Crystal; Case; Theory; Remark; Nearest-neighbour distance from Pt [Å]
one Pt interstitial in FSG (SiOF) with 7% F; in the -1 charge state, mean over the most stable site of each cell; r2SCAN; "this method missed its lab check; the glass is a bond-switching model"; 2.11